Computed values

According to HSE06+D3(BJ), C₆H₉N₅Pd (P1̄) has a calculated smallest direct gap of 4.795 eV.
According to PET-OMat-S (machine-learned potential), FeBi₂TiO₆ (R3̄) has an elastic constant C44 of 47.04 GPa, a Poisson's ratio (Hill average) of 0.316, a longitudinal speed of sound in a polycrystal of 4.447 km/s, a transverse speed of sound in a polycrystal of 2.306 km/s and an elastic Debye temperature of 326.5 K.
According to PBE, Mn₄YLaSi₄ (P4/mmm) has a magnetic moment of 0.70 μB/atom.
At the HSE06 level, Zn₂Pb₂Se₃Te (C2) shows a calculated smallest direct gap of 1.812 eV.
At the MS1 level, C2H6Cl5SeTa (Cmc21) (remark: doubtful: it includes the strain energy of another functional's geometry) shows a formation energy of -0.68 eV/atom.
According to MS0, SnNiLuLi (F4̄3m) has a volume of 16.2 Å³/atom.
At the MACE-MPA-0 (machine-learned potential) level, Bi₂GaZr₃Hf₃ (P6̄2m) (+3% biaxial strain in the (11-20) plane) shows a volume of 23.1 Å³/atom.
At the evGW0@PBEsol level, Zn₃Cd₂MgTe₆ (P3m1) shows a calculated smallest direct gap of 1.910 eV.